Calculated properties

Task: estimate the rev-vdW-DF2 result for the band of the symmetric C-H stretch of CH3 bonded to Si (the higher in wavenumber of 2 such; one mode per cell) at the reacting site after the step SiMe2(NMe2)2 → SiMe2(NMe2)* + NMe2* on bare monoclinic HfO2(-111) (1.3 nm² cell) (remark: such values missed their lab check in r2SCAN+rVV10; the product may have lower forms).
Answer: harmonic vibrational wavenumber ν̃ 2936 cm-1

Task: estimate the RPBE result for grain boundary diffusion of Si in bcc Mo along the Σ5(210)[001] symmetric tilt boundary (remark: the same calculation in r2SCAN missed its lab check; may depend on the cell's width).
Answer: Em(Si_i) along [1-20], interstitial or interstitialcy 2.06 eV